DFT results

Calculations on amorphous silicon-tellurium-selenium (34 at.% Si, 29 at.% Te and 37 at.% Se) with r2SCAN+rVV10 (remark: a learned potential made the glass; this method failed its lab check; its conductivities tend to be low) yield a thermal conductivity at 600 K from Allen-Feldman theory of 0.145 W/(m K). With r2SCAN+rVV10, we obtain for amorphous Si oxynitride with 73% N (remark: a learned potential made the glass; this method failed its lab check; its conductivities tend to be low) a thermal conductivity at 100 K from Allen-Feldman theory of 0.466 W/(m K), a thermal conductivity at 150 K from Allen-Feldman theory of 0.756 W/(m K), a thermal conductivity at 200 K from Allen-Feldman theory of 0.983 W/(m K), a thermal conductivity at 250 K from Allen-Feldman theory of 1.16 W/(m K), a thermal conductivity at 400 K from Allen-Feldman theory of 1.47 W/(m K) and a thermal conductivity at 500 K from Allen-Feldman theory of 1.58 W/(m K). With r2SCAN+rVV10, we obtain for amorphous La-Zr-Ge-O (cation ratio La:Zr:Ge = 53:40:7) (remark: a learned potential made the glass; this method failed its lab check; its conductivities tend to be low) a thermal conductivity at 600 K from Allen-Feldman theory of 0.869 W/(m K). With r2SCAN+rVV10, we obtain for amorphous Si94Zr6 oxynitride with 28% N (remark: a learned potential made the glass; this method failed its lab check; its conductivities tend to be low) a thermal conductivity at 600 K from Allen-Feldman theory of 1.17 W/(m K).